First-principles data

With r2SCAN+U, we obtain for SrFe2IrO6(O2) in P-1 a magnitude of the spin contribution to the iron magnetic moment in the presence of SOC of 3.76 μB and a magnitude of the spin contribution to the iridium magnetic moment in the presence of SOC of 0.88 μB. With r2SCAN+rVV10, we obtain for C8H4N8Tl2 in C2/c a minimum C–H interatomic distance of 1.08 angstrom, a N–N nearest-neighbor distance of 1.32 angstrom, a minimum C–N interatomic distance of 1.34 angstrom, a C–C nearest-neighbor distance of 1.38 angstrom and a minimum Tl–N interatomic distance of 2.80 angstrom. With r2SCAN meta-GGA, we obtain for Rb3Sr2CeO6 in C2/m a magnetization of 0.051 T and a spin polarization at the Fermi level of -100 %. Calculations on Ag2HfF7 in C2/c with r2SCAN meta-GGA yield an energy above hull (E_hull) of 18 meV/atom, an energy of cohesion of 4.50 eV atom⁻¹, a theoretical density of 7.35 g/cm^3 and a heat of formation with spin-orbit effects included of -2.669 eV atom⁻¹.